- AlO6Sc2Y in R3, #146: DFT-r2SCAN mass density 4.047 g/cm³, mean nearest-neighbor separation 1.999 Å, length of lattice vector a 5.370 Å, cell length c 14.87 Å, average bond length from Sc to its 6 closest atoms 2.136 Å, average bond length from Al to its 6 closest atoms 1.966 Å
- InLaSe2 in Amm2, #38: DFT-PBEsol mass density 6.709 g/cm³, mean nearest-neighbor separation 2.843 Å, length of lattice vector a 4.412 Å, lattice constant b 4.115 Å, cell length c 11.22 Å, mean first-shell distance ⟨R⟩ for the Se site 3.031 Å
- Mo5TaZr2 in I4/mmm, #139: DFT-r2SCAN mass density 10.14 g/cm³, mean nearest-neighbor separation 2.789 Å, length of lattice vector a 4.573 Å, cell length c 13.20 Å, average distance from the Zr site to its 8 nearest neighbors 2.881 Å
- HfMo3Nb6Zr2 in Cmmm, #65: DFT-PBEsol mass density 9.333 g/cm³, mean nearest-neighbor separation 2.803 Å, cell length c 6.884 Å, average bond length from Hf to its 14 closest atoms 3.104 Å, average bond length from Zr to its 14 closest atoms 3.111 Å
- SeSn3Te2 in P-3m1, #164: DFT-r2SCAN mass density 6.264 g/cm³, mean nearest-neighbor separation 3.103 Å, length of lattice vector a 4.408 Å, cell length c 10.87 Å, average distance from the Sn site to its 6 nearest neighbors 3.126 Å
- CoRuAu2 in I-4m2: DFT-r2SCAN mass density 15.01 g/cm³, mean nearest-neighbor separation 2.762 Å, length of lattice vector a 4.023 Å, cell length c 7.571 Å, average distance from the Co site to its 12 nearest neighbors 2.790 Å
- Ge4Pt3Si in R3m, #160: DFT-r2SCAN mass density 9.640 g/cm³, mean nearest-neighbor separation 2.465 Å, length of lattice vector a 4.107 Å, cell length c 31.97 Å, average distance from the Pt site to its 4 nearest neighbors 2.520 Å
- V2CSi in Pmn21: DFT-r2SCAN mass density 5.113 g/cm³, mean nearest-neighbor separation 2.110 Å, length of lattice vector a 2.820 Å, lattice constant b 6.466 Å, cell length c 5.057 Å, mean first-shell distance ⟨R⟩ for the V site 1.994 Å